Task: estimate the r²SCAN result for a film with its surfaces parallel to the (11-20) planes of LaAgPb (roughly 7 angstroms thick).
Answer: density of states within about 0.2 eV of the Fermi level 0.458 states/eV per atom

Task: estimate the TM result for MgHg2ZnS4 (space group P3m1).
Answer: calculated widest gap near the Fermi level 0.558 eV and calculated gap between filled and empty levels 0.558 eV

Task: estimate the HISS result for the (010) facet of Mn5FeCo6 (space group Cmmm) (film 6.0 angstroms in thickness).
Answer: density of states within about 0.2 eV of the Fermi level 0.176 states/eV per atom, spin polarisation near the Fermi level 23.06 % and largest spin moment on one atom 4.024 μB

Q: What does PBEsol give for the (11-20) facet of ordered Ga0.8Al0.2P (space group R3m) (film 7.7 angstroms in thickness)?
A: The ionization potential is 5.4 eV.

Task: estimate the HSE06 result for a (11-20) film of In3Te2 (about 9 Å thick, with Sc for the outermost In).
Answer: ionization potential 4.3 eV

Task: estimate the HSE03 result for the (11-20) surface of BaSrPt (space group P3m1) (8.8 Å film).
Answer: density of states within about 0.2 eV of the Fermi level 0.325 states/eV per atom

Task: estimate the r²SCAN result for Ag_{Zn} in Ru2ZnAl3 (space group P4/mmm) (sublattice concentration 1/4).
Answer: lattice constant a 3.094 Å, lattice constant c 8.643 Å, mean distance from the doped site to its 10 nearest neighbours 2.736 Å and change in volume per atom 0.834 %

Q: What does PBEsol give for the (10-10) facet of SrZn2 (space group P6_3/mmc) (film 15.0 angstroms in thickness)?
A: The surface energy is 0.6 J/m².

Q: What does PBEsol give for N_{O} in BaB2GeO6 (space group R-3) (sublattice concentration 1/24)?
A: The calculated gap between filled and empty levels is 1.191 eV.

Task: estimate the r2SCAN+D3(BJ) result for Ag substituting for Sb (3-fold site) in Sb2AsS2 (space group C2/m) (1 in 12).
Answer: lattice constant a 10.96 Å, lattice constant b 3.906 Å, lattice constant c 12.46 Å, mean distance from the doped site to its 3 nearest neighbours 2.649 Å and change in volume per atom -1.327 %

Q: What does r2SCAN+D3(BJ) give for Hf2TaSe6 (space group R-3)?
A: The density of states within about 0.4 eV of the Fermi level is 0.383 states/eV per atom.

Q: What does PBEsol give for Sc3Ru2Au (space group P4/mmm)?
A: The volume is 17 Å³ per atom.

Q: What does PBEsol give for TaWCo6 (space group Pmm2)?
A: The net moment is 0.3 μB per atom.

Q: What does PBEsol give for In substituting for Pd (5-fold site) in Y2Pd3PtGe4 (space group C222) (1 in 9)?
A: The density of states within about 0.4 eV of the Fermi level is 0.491 states/eV per atom.

Task: estimate the LDA result for the (110) surface of CsZnInP2 (space group C2/m) (11.9 Å film).
Answer: calculated smallest direct gap 0.692 eV

Q: What does PBEsol give for V_{O} (q = 0) (site 1 of 3) in Pb3Mn3P2TeO14 (space group P321) (simulation box of 46 atoms) (remark: not the ground state)?
A: The calculated widest gap near the Fermi level is 0.977 eV and the calculated gap between filled and empty levels is 0.977 eV.